Relaxed structures from a DFT study of a Ga vacancy near the interface of SiO2 on GaN(1-100)

They can include metastable forms and reference structures, such as a clean host or a free molecule. Learned potentials proposed many of the starting structures, and made any amorphous part.

A periodic cell (Ga79H4N80O70Si35, charge -1), relaxed in r2SCAN:
268
Lattice="12.7344 0 0 0 10.3688 0 -0.7418 0.9081 25.2844" pbc="T T T"
N 10.898 4.618 0.4
Ga 10.909 2.631 0.566
Ga 1.435 2.735 0.615
N 1.412 4.696 0.621
N 4.587 4.789 0.602
Ga 1.394 7.977 0.642
N 10.858 9.799 0.648
N 1.477 9.96 0.601
N 7.718 4.555 0.668
Ga 10.939 7.857 0.715
Ga 4.604 2.823 0.771
Ga 7.772 7.945 0.775
Ga 4.56 8.012 0.831
N 4.63 9.962 0.844
Ga 7.722 2.627 0.867
N 7.702 9.909 0.919
Ga 12.526 0.132 1.507
N 12.554 2.076 1.462
Ga 9.351 5.283 1.55
Ga 12.495 5.348 1.454
N 9.375 2.034 1.63
Ga 2.977 5.421 1.583
Ga 2.991 0.24 1.699
N 2.991 2.192 1.656
Ga 6.178 5.365 1.65
N 9.383 7.234 1.736
N 6.168 7.31 1.705
N 12.546 7.305 1.663
N 2.927 7.363 1.686
Ga 9.363 0.096 1.75
Ga 6.157 0.223 1.849
N 6.121 2.163 1.806
Ga 12.63 2.681 3.285
N 12.593 4.658 3.267
Ga 9.273 2.669 3.421
N 9.282 4.633 3.358
N 2.986 4.777 3.419
N 12.49 9.904 3.423
Ga 2.986 2.82 3.488
N 6.155 4.764 3.485
Ga 12.521 7.893 3.54
Ga 2.947 7.991 3.514
Ga 6.167 7.964 3.544
N 2.972 9.943 3.5
Ga 6.151 2.813 3.592
Ga 9.393 7.843 3.612
N 6.155 9.908 3.616
N 9.411 9.857 3.584
N 10.983 2.346 4.212
Ga 10.97 4.469 4.301
Ga 1.354 5.392 4.319
Ga 1.36 0.206 4.391
N 7.748 2.127 4.441
N 1.397 2.154 4.357
N 4.545 2.181 4.44
Ga 4.553 5.427 4.393
Ga 7.783 5.38 4.377
N 4.544 7.371 4.436
Ga 4.545 0.229 4.466
Ga 7.778 0.176 4.479
Ga 10.974 0.374 4.453
N 1.377 7.349 4.453
N 7.754 7.331 4.468
N 10.96 7.138 4.781
N 10.959 5.729 5.693
Ga 1.308 2.846 6.215
N 1.35 4.822 6.166
N 4.561 4.814 6.227
N 7.785 4.814 6.214
N 1.371 10.001 6.228
Ga 7.81 2.839 6.279
Ga 4.551 2.857 6.26
Ga 4.548 8.036 6.281
Ga 1.39 8.075 6.285
Ga 7.742 8.06 6.3
N 4.546 9.983 6.285
N 7.756 9.984 6.3
N 10.951 10.074 6.258
Ga 10.96 8.177 6.417
N 2.961 2.241 7.123
N 6.142 2.24 7.146
Ga 6.172 5.45 7.136
Ga 2.947 5.456 7.12
Ga -0.197 5.597 7.055
Ga 9.348 5.586 7.07
Ga 2.943 0.295 7.161
Ga 6.154 0.291 7.165
Ga -0.204 0.383 7.178
Ga 9.36 0.374 7.187
N -0.15 2.243 7.17
N 9.256 2.23 7.237
N 2.961 7.41 7.218
N 6.141 7.401 7.187
N 9.333 7.505 7.24
N -0.157 7.513 7.285
Ga -0.247 2.906 8.893
Ga 2.943 2.88 8.944
N -0.252 4.89 8.893
N 9.38 4.88 8.91
Ga 6.174 2.881 8.976
Ga 9.352 2.904 8.956
N 2.947 4.844 8.958
N 6.173 4.841 8.979
Ga 6.14 8.073 9.018
N -0.212 10.044 9.02
N 2.948 10.025 8.997
N 6.147 10.022 8.994
N 9.355 10.046 9.027
Ga -0.165 8.117 9.118
Ga 2.954 8.081 9.067
Ga 9.352 8.114 9.053
N 4.559 2.241 9.854
N 1.361 2.259 9.865
N 10.932 2.292 9.936
Ga 1.347 5.512 9.865
Ga 4.556 5.491 9.854
Ga 7.784 5.463 9.896
Ga 10.929 5.491 9.909
N 7.749 7.416 9.89
Ga 1.369 10.671 9.937
Ga 4.547 10.653 9.904
Ga 7.743 10.712 9.881
Ga 10.944 10.707 9.92
N 7.734 2.292 9.974
N 4.547 7.443 9.989
N 10.953 7.443 9.976
N 1.411 7.455 10.107
Ga 1.37 2.933 11.624
Ga 4.546 2.901 11.646
N 1.341 4.897 11.688
N 4.559 4.861 11.665
Ga 7.761 8.102 11.662
N 4.526 10.019 11.732
N 7.715 10.047 11.688
N 10.943 10.028 11.747
Ga 7.71 2.9 11.808
Ga 10.936 2.918 11.754
N 7.792 4.845 11.774
N 10.902 4.869 11.776
Ga 4.569 8.086 11.847
Ga 10.95 8.08 11.786
N 1.383 9.999 11.771
Ga 1.409 8.078 12.022
N 2.947 2.294 12.522
N -0.167 2.214 12.61
Ga 6.149 5.438 12.63
Ga 2.971 5.475 12.615
N 6.24 7.394 12.627
Ga 9.319 10.658 12.605
N 6.077 2.204 12.723
N 9.335 2.223 12.65
Ga -0.225 5.434 12.731
N 9.314 7.487 12.668
Ga -0.206 10.611 12.704
Ga 6.127 10.609 12.671
Ga 2.957 10.682 12.722
Ga 9.342 5.503 12.791
N -0.248 7.385 12.92
N 3.097 7.422 13.116
H 9.37 2.507 13.631
O 2.868 4.529 14.13
Si 0.03 2.83 14.231
Si 2.888 2.942 14.153
O -0.213 4.41 14.246
O 6.01 4.478 14.175
O 6.077 9.597 14.202
O 9.157 9.843 14.207
H 2.9 10.361 14.204
Si 5.753 2.907 14.317
Si 6.363 8.024 14.269
Si 9.21 8.247 14.268
O -0.223 9.673 14.289
Si 12.145 8.133 14.521
O 9.456 5.061 14.574
O 1.502 2.385 14.787
O 4.266 2.454 14.835
Si 3.622 7.513 14.885
O 7.822 7.666 14.91
O 11.656 1.972 15.043
O 5.206 7.134 14.972
O 10.598 7.818 14.96
O 6.67 2.198 15.414
O 3.653 8.949 15.692
O 0.154 7.425 15.767
O 2.845 6.478 15.855
Si 9.36 4.737 16.143
O 7.901 4.167 16.524
Si 11.368 2.32 16.586
O 10.372 3.559 16.6
Si 7.274 2.724 16.807
O 8.253 1.498 17.121
O 9.635 5.902 17.228
O 0.031 2.747 17.264
Si 3.883 9.19 17.291
O 10.783 1.052 17.399
Si 0.087 7.62 17.384
Si 2.774 6.443 17.482
O 0.394 9.198 17.593
O 2.796 10.328 17.681
O 1.232 6.614 17.944
O 3.613 7.739 17.98
O 5.281 9.643 18.005
O 6.301 2.95 18.06
Si 9.36 1.071 18.174
O 3.408 5.121 18.163
O 11.476 7.325 18.213
Si 1.434 10.019 18.5
Si 10.119 6.545 18.621
Si 0.42 2.534 18.814
O 9.029 10.001 18.752
O 0.812 1 19.082
O 1.617 3.511 19.142
O 8.918 7.493 19.137
O 9.396 2.193 19.344
O 4.127 2.788 19.317
Si 3.101 4.027 19.329
Si 5.713 2.558 19.499
Si 5.617 9.848 19.605
O 1.815 9.039 19.702
O 11.921 2.945 19.75
Si 8.55 8.898 19.816
O 6.017 1.022 19.854
O 10.432 5.591 19.922
O 6.939 8.993 20.039
Si 10.588 2.365 20.431
O 4.306 9.533 20.532
O 6.342 3.435 20.714
O 3.193 4.63 20.816
O 3.293 7.188 20.828
Si 2.906 8.739 20.831
O 10.928 0.888 20.965
O 8.168 5.307 21.155
O 5.502 5.86 21.218
O 9.431 9.092 21.179
Si 9.77 5.061 21.316
O 10.08 3.475 21.481
Si 6.684 4.786 21.531
Si 3.898 5.884 21.505
O 12.06 8.918 21.771
Si 10.732 9.871 21.779
O 2.06 9.027 22.17
O 10.373 5.742 22.694
Si 0.577 9.199 22.808
O 3.487 5.811 23.079
O 0.328 10.79 23.113
O 6.674 4.647 23.153
O 10.537 10.345 23.302
O 8.214 10.935 23.836
O 2.649 11.145 23.845
O 8.285 6.54 23.907
O 5.429 10.951 23.904
Si 9.886 6.406 24.107
O 5.643 6.809 24.113
Si 6.9 5.824 24.237
O 0.525 8.354 24.183
Si 9.747 0.94 24.29
Si 1.119 1.2 24.256
O 10.086 2.506 24.331
O 0.85 2.772 24.31
Si 4.052 6.606 24.36
O 10.438 7.862 24.419
Si 6.862 1.07 24.549
Si 4.04 1.215 24.507
O 4.073 2.813 24.52
O 3.486 8.081 24.533
O 6.912 2.649 24.599
H 7.189 8.602 24.568
H 0.711 5.964 24.948

A periodic cell (Ga79H4N80O70Si35, charge -1), relaxed in r2SCAN:
268
Lattice="12.7344 0 0 0 10.3688 0 -0.7418 0.9081 25.2844" pbc="T T T"
N 10.903 4.709 0.409
Ga 10.922 2.732 0.607
N 4.587 4.847 0.624
Ga 1.403 8.047 0.608
N 10.865 9.896 0.649
N 1.483 10.037 0.588
Ga 1.429 2.8 0.667
N 7.721 4.617 0.695
N 1.413 4.754 0.655
Ga 10.943 7.94 0.656
Ga 7.752 8.022 0.699
Ga 4.612 2.887 0.802
Ga 4.563 8.067 0.81
N 4.64 10.021 0.824
N 7.716 9.992 0.907
Ga 7.748 2.707 0.962
Ga 12.539 0.244 1.505
N 12.547 2.192 1.542
Ga 12.497 5.422 1.472
Ga 9.35 5.362 1.556
Ga 2.978 5.483 1.596
N 9.35 7.311 1.621
N 12.562 7.375 1.577
Ga 9.366 0.222 1.743
Ga 3 0.286 1.692
N 3.001 2.237 1.671
N 9.418 2.164 1.734
Ga 6.181 5.431 1.661
N 2.932 7.425 1.669
N 6.171 7.374 1.685
Ga 6.164 0.271 1.844
N 6.124 2.21 1.834
N 12.518 4.783 3.334
Ga 12.528 2.819 3.412
N 2.981 4.81 3.428
N 9.349 4.772 3.414
Ga 12.541 8.002 3.421
N 12.552 9.953 3.363
Ga 2.981 2.854 3.497
N 6.159 4.802 3.493
Ga 2.947 8.025 3.504
Ga 6.169 8.001 3.53
Ga 9.358 7.968 3.469
N 9.354 9.917 3.529
N 2.98 9.98 3.493
Ga 9.405 2.825 3.577
Ga 6.165 2.852 3.615
N 6.158 9.949 3.611
N 11.004 2.112 4.25
Ga 1.353 5.421 4.337
Ga 1.359 0.244 4.367
Ga 10.981 0.23 4.393
N 1.382 2.199 4.36
Ga 4.552 5.443 4.402
Ga 7.779 5.418 4.398
Ga 10.954 5.394 4.354
N 1.366 7.37 4.407
N 4.546 7.387 4.423
N 7.767 7.36 4.421
N 10.966 7.369 4.364
Ga 4.548 0.247 4.461
Ga 7.783 0.227 4.463
N 4.548 2.201 4.451
N 7.782 2.184 4.45
Ga 1.325 2.83 6.196
N 1.364 4.784 6.184
N 4.554 4.795 6.236
N 7.747 4.782 6.232
N 10.923 4.962 6.191
Ga 1.366 8.005 6.248
Ga 10.947 7.965 6.231
N 10.945 9.929 6.22
N 1.368 9.954 6.2
Ga 4.546 2.843 6.267
Ga 7.79 2.831 6.277
Ga 4.544 8.015 6.269
Ga 7.757 8.004 6.263
N 7.755 9.947 6.275
N 4.543 9.964 6.275
N 2.95 2.192 7.136
Ga 2.941 5.423 7.132
Ga 9.361 5.386 7.149
Ga 12.495 5.388 7.132
Ga 12.51 10.601 7.14
N -0.091 2.115 7.207
N 6.139 2.195 7.163
Ga 6.161 5.421 7.151
N -0.191 7.372 7.208
N 2.952 7.375 7.201
N 6.14 7.371 7.17
N 9.346 7.367 7.168
Ga 2.933 10.608 7.152
Ga 6.155 10.609 7.159
Ga 9.375 10.622 7.155
N 9.191 2.128 7.295
Ga -0.263 2.826 8.944
Ga 2.94 2.826 8.956
Ga 6.162 2.83 8.992
Ga 9.332 2.828 9.023
N -0.231 4.782 8.992
N 2.944 4.786 8.97
N 6.16 4.786 8.996
N 9.339 4.779 9.011
Ga -0.189 8.004 9.049
Ga 6.138 8.013 9.005
Ga 9.361 8.008 8.986
N -0.218 9.948 8.99
N 2.944 9.965 8.987
N 6.139 9.963 8.986
N 9.348 9.953 9.001
Ga 2.946 8.019 9.052
N 1.355 2.175 9.865
N 4.55 2.18 9.865
Ga 1.355 5.442 9.9
Ga 4.547 5.433 9.871
Ga 7.759 5.398 9.937
Ga 10.92 5.402 9.942
N 7.752 7.351 9.868
Ga 1.36 10.581 9.921
Ga 4.54 10.589 9.9
Ga 7.738 10.626 9.871
Ga 10.936 10.601 9.904
N 7.714 2.209 9.991
N 10.922 2.191 9.953
N 4.54 7.385 9.982
N 10.946 7.354 9.954
N 1.395 7.388 10.082
Ga 1.362 2.866 11.632
Ga 7.763 8.031 11.644
Ga 4.539 2.84 11.659
N 1.349 4.829 11.72
N 4.55 4.799 11.681
N 10.939 9.948 11.73
N 4.52 9.955 11.727
N 7.711 9.975 11.678
Ga 7.699 2.831 11.83
Ga 10.929 2.842 11.774
N 7.774 4.774 11.811
N 10.897 4.79 11.807
Ga 4.565 8.02 11.841
Ga 10.947 8 11.765
N 1.375 9.928 11.755
Ga 1.399 8.008 12.003
N 2.937 2.224 12.525
N -0.175 2.142 12.619
N 6.239 7.331 12.617
Ga 9.315 10.58 12.592
N 6.069 2.136 12.736
N 9.328 2.144 12.657
Ga -0.226 5.364 12.748
Ga 2.971 5.408 12.651
Ga 6.134 5.374 12.656
N 9.313 7.418 12.655
Ga -0.212 10.541 12.689
Ga 6.123 10.543 12.663
Ga 2.948 10.611 12.712
Ga 9.335 5.436 12.806
N -0.252 7.318 12.911
N 3.094 7.364 13.115
H 9.366 2.412 13.643
Si 0.024 2.759 14.243
Si 2.878 2.861 14.164
O 2.87 4.449 14.16
O 5.971 4.408 14.194
O 6.085 9.538 14.196
O 9.157 9.774 14.196
H 2.872 10.28 14.191
Si 5.736 2.835 14.333
O -0.201 4.341 14.261
Si 6.366 7.966 14.259
Si 9.212 8.178 14.257
O -0.232 9.615 14.275
Si 12.143 8.073 14.51
O 9.469 5.039 14.591
O 1.493 2.299 14.791
O 4.253 2.354 14.837
Si 3.625 7.477 14.885
O 7.823 7.6 14.898
O 5.206 7.082 14.963
O 10.599 7.753 14.95
O 11.636 1.929 15.063
O 6.655 2.15 15.441
O 3.67 8.915 15.686
O 0.162 7.38 15.758
O 2.849 6.446 15.857
Si 9.36 4.722 16.161
O 7.899 4.142 16.508
Si 11.367 2.307 16.604
O 10.385 3.557 16.622
Si 7.268 2.708 16.819
O 8.252 1.489 17.139
O 0.041 2.728 17.265
O 9.604 5.892 17.25
Si 3.896 9.17 17.286
O 10.782 1.05 17.432
Si 0.096 7.596 17.373
Si 2.785 6.422 17.486
O 0.403 9.176 17.567
O 2.801 10.307 17.665
O 1.242 6.598 17.945
O 3.63 7.718 17.975
O 5.292 9.635 17.995
O 6.301 2.963 18.072
Si 9.358 1.092 18.204
O 3.417 5.104 18.173
O 11.48 7.306 18.192
Si 1.437 9.997 18.483
Si 10.118 6.551 18.627
Si 0.429 2.513 18.815
O 9.026 10.037 18.811
O 0.809 0.973 19.074
O 1.641 3.473 19.138
O 8.941 7.524 19.15
O 9.395 2.251 19.338
O 4.149 2.803 19.375
Si 3.107 4.025 19.352
Si 5.737 2.565 19.521
Si 5.63 9.852 19.596
O 1.823 9.006 19.675
O 6.047 1.023 19.841
O 11.938 2.948 19.752
O 10.438 5.607 19.93
Si 8.555 8.912 19.852
O 6.938 8.987 20.05
Si 10.588 2.4 20.429
O 4.307 9.562 20.508
O 6.379 3.43 20.737
O 3.15 4.664 20.825
Si 2.913 8.769 20.824
O 10.893 0.913 20.948
O 3.308 7.223 20.876
O 8.168 5.334 21.153
O 5.487 5.841 21.218
O 9.423 9.108 21.224
Si 9.77 5.09 21.326
O 10.092 3.506 21.49
Si 6.691 4.797 21.542
Si 3.888 5.895 21.526
O 12.064 8.992 21.773
Si 10.72 9.918 21.8
O 2.071 9.133 22.142
O 10.361 5.778 22.701
Si 0.591 9.29 22.79
O 3.484 5.821 23.101
O 0.341 10.881 23.101
O 6.694 4.675 23.162
O 10.55 10.442 23.31
O 2.657 0.891 23.833
O 8.229 11.053 23.823
O 8.276 6.593 23.926
O 5.453 11.09 23.885
Si 9.883 6.471 24.104
O 5.641 6.822 24.115
O 0.555 8.431 24.151
Si 9.761 1.045 24.297
Si 1.122 1.291 24.254
O 0.826 2.858 24.343
Si 6.905 5.85 24.252
O 10.102 2.611 24.364
Si 4.051 6.638 24.369
O 10.43 7.94 24.359
Si 4.052 1.311 24.502
O 4.096 2.908 24.538
O 3.497 8.122 24.514
H 7.049 8.735 24.473
Si 6.884 1.182 24.555
O 6.982 2.756 24.674
H 0.703 6.011 24.978

A periodic cell (Ga79H4N80O70Si35, charge +1), relaxed in r2SCAN:
268
Lattice="12.7344 0 0 0 10.3688 0 -0.7418 0.9081 25.2844" pbc="T T T"
N 10.901 4.692 0.401
Ga 10.917 2.716 0.579
Ga 1.411 2.792 0.636
N 1.411 4.745 0.643
N 4.583 4.837 0.614
Ga 10.942 7.926 0.631
Ga 1.397 8.037 0.587
N 10.863 9.88 0.634
N 1.481 10.024 0.575
N 7.716 4.606 0.681
Ga 7.755 8.011 0.672
Ga 4.609 2.881 0.754
Ga 4.561 8.059 0.794
N 4.635 10.01 0.815
Ga 7.756 2.695 0.919
N 7.71 9.978 0.887
Ga 12.487 5.409 1.447
Ga 12.534 0.237 1.467
N 12.544 2.183 1.53
Ga 9.352 5.345 1.529
N 3 2.227 1.645
Ga 6.184 5.427 1.626
Ga 2.975 5.482 1.565
N 9.346 7.295 1.604
N 12.562 7.359 1.565
Ga 9.36 0.214 1.705
Ga 2.993 0.273 1.664
N 9.405 2.154 1.708
N 2.929 7.421 1.668
N 6.17 7.368 1.679
Ga 6.164 0.256 1.815
N 6.122 2.197 1.805
N 12.52 4.769 3.326
N 12.556 9.944 3.339
Ga 12.466 2.8 3.396
Ga 2.998 2.864 3.428
N 2.98 4.815 3.427
N 9.354 4.754 3.404
Ga 9.372 7.959 3.434
Ga 12.527 7.994 3.392
Ga 9.473 2.8 3.538
Ga 6.148 2.862 3.547
N 6.163 4.806 3.49
Ga 2.947 8.028 3.486
Ga 6.17 8.001 3.507
N 9.348 9.906 3.502
N 2.978 9.987 3.493
N 6.156 9.953 3.607
Ga 1.344 0.232 4.335
Ga 10.979 0.239 4.326
N 11.008 2.112 4.343
N 1.379 2.192 4.333
Ga 7.804 5.439 4.346
Ga 1.334 5.45 4.287
N 10.967 7.329 4.328
Ga 7.795 0.207 4.425
Ga 4.547 0.253 4.439
N 7.797 2.174 4.431
Ga 10.958 5.355 4.367
Ga 4.555 5.457 4.385
N 1.363 7.39 4.414
N 4.548 7.398 4.424
N 7.772 7.373 4.421
N 4.549 2.217 4.454
Ga 1.614 2.963 6.004
Ga 7.517 2.958 6.085
N 10.95 9.796 6.132
N 1.372 4.81 6.188
N 4.558 4.811 6.245
N 7.754 4.806 6.236
N 10.94 4.915 6.203
Ga 10.957 7.852 6.184
Ga 1.359 8.018 6.245
N 1.337 10.019 6.215
Ga 4.55 2.864 6.26
Ga 4.546 8.04 6.253
Ga 7.768 8.005 6.253
N 4.541 9.996 6.273
N 7.779 9.996 6.279
N 2.923 2.208 7.148
Ga 9.411 5.394 7.144
Ga 12.468 5.398 7.139
Ga 9.451 10.423 7.108
Ga 12.427 10.438 7.116
N 6.173 2.204 7.176
Ga 2.955 5.478 7.152
Ga 6.155 5.473 7.167
N -0.171 7.377 7.231
N 2.955 7.419 7.202
N 6.144 7.411 7.17
N 9.34 7.374 7.182
Ga 2.929 10.608 7.16
Ga 6.158 10.601 7.161
N 11.525 1.913 7.55
N 10.285 1.901 7.552
Ga 2.931 2.873 8.978
Ga 6.167 2.874 9.01
N -0.238 4.804 9.017
N 2.942 4.82 8.975
N 6.166 4.818 8.995
N 9.356 4.794 9.02
Ga 6.138 8.036 9.017
Ga 9.369 8.012 9.001
N -0.239 9.986 9.003
N 2.939 9.995 8.991
N 6.142 9.989 8.986
N 9.367 9.99 8.999
Ga -0.188 8.014 9.07
Ga 2.946 8.045 9.066
Ga 9.414 2.889 9.193
Ga 12.396 2.895 9.153
N 1.321 2.194 9.833
N 4.55 2.208 9.847
N 7.756 2.223 9.932
Ga 7.762 5.43 9.949
Ga 1.36 5.477 9.928
Ga 4.55 5.465 9.886
N 7.758 7.379 9.874
Ga 1.357 10.589 9.94
Ga 4.54 10.611 9.91
Ga 7.741 10.63 9.877
Ga 10.923 5.441 10.003
N 4.542 7.412 9.982
N 10.947 7.385 9.984
Ga 10.934 10.612 9.994
N 1.395 7.419 10.094
N 10.911 2.211 10.179
Ga 1.359 2.881 11.656
Ga 4.541 2.862 11.663
N 1.35 4.841 11.731
N 4.554 4.817 11.678
Ga 7.768 8.052 11.664
N 4.522 9.974 11.723
N 7.723 10 11.678
Ga 7.711 2.85 11.838
N 7.783 4.788 11.799
Ga 10.952 8.01 11.819
N 1.369 9.952 11.764
N 10.939 9.956 11.788
N 10.901 4.824 11.859
Ga 4.564 8.038 11.858
Ga 10.926 2.881 11.972
Ga 1.405 8.03 12.042
N 2.942 2.236 12.515
N 6.241 7.347 12.614
Ga 9.309 10.598 12.644
N -0.141 2.157 12.675
N 6.082 2.151 12.699
N 9.294 2.163 12.743
Ga 2.978 5.428 12.664
Ga 6.139 5.394 12.658
N 9.305 7.438 12.675
Ga -0.202 10.56 12.743
Ga 2.953 10.625 12.724
Ga 6.125 10.556 12.668
Ga -0.21 5.387 12.801
Ga 9.324 5.464 12.847
N -0.243 7.336 12.936
N 3.088 7.381 13.113
H 9.237 2.409 13.734
Si 2.913 2.87 14.173
O 6.003 4.415 14.179
O 2.907 4.456 14.159
O 6.081 9.545 14.187
O 9.13 9.785 14.231
H 2.879 10.283 14.198
Si 0.07 2.767 14.309
Si 5.775 2.842 14.32
O -0.166 4.349 14.295
Si 6.358 7.972 14.27
Si 9.201 8.19 14.291
O -0.21 9.621 14.308
O 9.448 5.029 14.606
Si 12.149 8.084 14.552
O 1.545 2.307 14.828
O 4.296 2.347 14.807
O 5.195 7.075 14.945
Si 3.618 7.485 14.911
O 7.81 7.599 14.909
O 10.597 7.768 14.959
O 11.671 1.917 15.081
O 6.717 2.145 15.392
O 3.681 8.926 15.689
O 0.156 7.371 15.783
O 2.835 6.449 15.862
Si 9.348 4.703 16.183
O 7.889 4.126 16.535
Si 11.363 2.286 16.624
O 10.367 3.523 16.6
Si 7.274 2.675 16.816
O 8.254 1.453 17.129
O 0.03 2.732 17.276
O 9.62 5.877 17.25
Si 3.893 9.176 17.301
O 10.78 1.02 17.432
Si 0.092 7.596 17.406
Si 2.78 6.419 17.501
O 0.394 9.178 17.573
O 2.791 10.308 17.66
O 6.265 2.898 18.035
O 1.241 6.597 17.964
O 3.63 7.717 17.971
O 5.289 9.639 18.004
Si 9.353 1.056 18.205
O 3.415 5.096 18.171
O 11.472 7.304 18.211
Si 1.43 10.003 18.488
Si 10.116 6.533 18.639
Si 0.421 2.519 18.831
O 9.025 9.999 18.804
O 0.81 0.98 19.08
O 1.62 3.494 19.149
O 8.925 7.489 19.155
O 9.384 2.221 19.331
O 4.125 2.771 19.345
Si 3.102 4.01 19.346
Si 5.713 2.543 19.504
Si 5.626 9.841 19.609
O 1.817 9.008 19.675
O 11.919 2.936 19.757
O 6.035 1.012 19.865
O 10.439 5.578 19.929
Si 8.546 8.883 19.853
O 6.932 8.97 20.055
Si 10.573 2.375 20.428
O 4.304 9.534 20.516
O 6.354 3.445 20.696
O 3.18 4.629 20.826
Si 2.905 8.749 20.818
O 10.886 0.888 20.944
O 3.275 7.195 20.853
O 8.164 5.323 21.148
O 5.489 5.863 21.213
O 9.417 9.078 21.223
Si 9.762 5.061 21.319
O 10.067 3.475 21.49
Si 6.681 4.798 21.517
Si 3.888 5.885 21.508
O 12.059 8.961 21.764
Si 10.715 9.888 21.786
O 2.069 9.104 22.144
O 10.357 5.748 22.696
Si 0.586 9.261 22.776
O 6.68 4.674 23.144
O 3.485 5.812 23.089
O 0.331 10.853 23.092
O 10.547 10.408 23.304
O 2.651 0.861 23.822
O 8.226 11.036 23.81
O 8.275 6.59 23.927
O 5.443 11.054 23.871
Si 9.883 6.454 24.084
O 5.638 6.828 24.125
O 0.549 8.405 24.145
Si 1.117 1.273 24.228
Si 6.9 5.846 24.228
Si 9.761 1.025 24.27
O 10.105 2.59 24.347
O 0.831 2.841 24.327
Si 4.046 6.633 24.347
O 10.443 7.916 24.351
H 7.045 8.724 24.449
Si 6.874 1.163 24.525
Si 4.047 1.287 24.475
O 4.088 2.884 24.511
O 3.478 8.109 24.514
O 6.948 2.737 24.642
H 0.7 6.007 24.965
